Q: What does one-shot HSE06 on r²SCAN+rVV10 orbitals and geometries give for a Pca2_1 ZrO₂ (110) slab in vacuum (8 cation layers) (top and bottom surfaces each with 3 adsorbed NH₃ per 37 Å² cell, polar direction c) (remark: not checked against measurements; some molecules are loosely bound and turn easily; sensitive to the arrangement of H)?
A: The shift in bulk-based ionization potential from the bare-slab value (averaged over both surfaces) is -0.67 eV.

Q: What does one-shot HSE06 on r²SCAN+rVV10 orbitals and geometries give for an unsupported (100) nanosheet comprising 6 cationic layers of m-HfO₂ (P21/c) (each face with 2 O exchanged for NH per 27 Å²) (remark: not checked against measurements; sensitive to the arrangement of H)?
A: The shift in bulk-based ionization potential from the bare-slab value (averaged over both surfaces) is -1.77 eV.

Task: estimate the one-shot HSE06 on r²SCAN+rVV10 orbitals and geometries result for a free-standing (101) film of 8 cation layers cut from polar orthorhombic (Pca21) Hf0.5Zr0.5O2 (polar axis c, Hf and Zr in alternate planes, with 3 H2O taken up on each face and 1 × (H⁺ taken off on the positive face and H⁺ added on the negative face) per 37 Å² cell) (remark: not checked against measurements; some molecules are loosely bound and turn easily; sensitive to the arrangement of H).
Answer: shift in bulk-based ionization potential from the bare-slab value (averaged over both surfaces) -0.94 eV

Task: estimate the one-shot HSE06 on r²SCAN+rVV10 orbitals and geometries result for the 4-cation-layer unsupported (101) slab of anatase TiO₂ (space group I41/amd) (cell: 2×1, cell area: 39 Å², HF uptake: 2 per face per cell) (remark: not checked against measurements; sensitive to the arrangement of H).
Answer: shift in bulk-based ionization potential from the bare-slab value (averaged over both surfaces) 0.11 eV